Computed values

| Compound | Symmetry | Case | Functional | Zero-phonon line (ZPL) for electron capture at q = 0 [eV] | Relaxation energy for electron capture in charge state 0 [eV] | Average phonon energy ⟨ħω⟩ for electron trapping at a defect of charge 0 [meV] | Lower bound on the HR factor for electron capture at charge 0 | Classical energy barrier to non-radiative electron capture by the defect in charge state 0 [eV] | Emission maximum assuming radiative electron capture by a center of charge 0 [eV] |
|---|---|---|---|---|---|---|---|---|---|
| pyrochlore lanthanum hafnate | #227 | point defect Mg_La | r²SCAN with HSE06 band edges | 5.10 | 1.29 | 46 | 27.9 | 2.83 | 3.82 |